compound & case & functional & remark & result \\
\hline
clean (-111)-oriented monoclinic ZrO$_2$ surface & surface Zr atom (bonded to 6 O, and to Si of the adsorbate; 1.1 Å below the adsorbate-free surface's top heavy atom) beside the adsorbed product of the step SiCl3* → SiCl2* + Cl* (earlier: Si2Cl6 dissociates at its bond to SiCl3; SiCl3 = trichlorosilyl), coverage 0.75 per nm² & HSE06 ΔSCF on r2SCAN+rVV10 geometries & its lab check passed, but had no case like this; the product may have lower forms; less sure for a transition metal in a compound & core-level Zr 3d5/2 binding-energy shift (relative to the substrate's own line) -0.49 eV \\
low-cristobalite SiO$_2$ (101) facet carrying trimethylsilyloxy groups at 2.4/nm² and OH at 2.4/nm² & Zr atom (in a molecule with no bond to the surface; bonded to 4 N) of intact adsorbed Zr(NEtMe)4, coverage 0.61 per nm² & HSE06 ΔSCF on r2SCAN+rVV10 geometries & not checked against measurements; one of several forms of this termination; less sure for a transition metal in a compound & core-level Zr 3d5/2 binding-energy shift (relative to Zr bonded to 4 N in gaseous Zr(NEtMe)4) -0.61 eV \\
bare Si(100), with buckled dimers (p(2×2)) & Zr atom (bonded to 4 N, and to 2 Si of the surface) of intact adsorbed Zr(NEtMe)4, coverage 0.42 per nm² & PBEsol ΔSCF on r2SCAN+rVV10 geometries & not checked against measurements; partly dissociated, with a bond stretched by over 18%; less sure, as electrons probably drifted into a level that the hole pulls down; less sure for a transition metal in a compound & core-level Zr 3d5/2 binding-energy shift (relative to Zr bonded to 4 N in gaseous Zr(NEtMe)4) 0.66 eV \\